Calculated properties

When the B_{Si}-N_{O} associate in alpha-quartz O₂Si [P3₂21] (charge 0, spin 1, about C1 symmetry, nucleus: O with 2 Si at 1.59 to 1.62 Å, 2.73 Å from the atom with the most spin) is calculated with PBEsol on HSE06 geometries (remark: the ground state is unsure; HSE06, which gave the structure, may spread the hole too far), the ¹⁷O isotropic hyperfine coupling constant is 0.02 MHz, the electron–nuclear dipolar coupling constant T for ¹⁷O (A∥ = A_iso + 2T) is -2.93 MHz, the eQV_zz/h at the ¹⁷O nucleus is -5.06 MHz and the atomic spin population (Voronoi partitioning) is 0.039 electrons.

We ran PBEsol on HSE06 geometries on the Ru_{Hf} defect in m-HfO₂ (charge -1, spin 1/2, about C1 symmetry, nucleus: O with 3 Hf at 2.12 to 2.24 Å and 1 Ru at 2.18 Å, 2.18 Å from the atom with the most spin) and found that its ¹⁷O isotropic hyperfine coupling constant is -9.77 MHz, its electron–nuclear dipolar coupling constant T for ¹⁷O (A∥ = A_iso + 2T) is -4.04 MHz, its eQV_zz/h at the ¹⁷O nucleus is -2.36 MHz and its atomic spin population (Voronoi partitioning) is 0.023 electrons.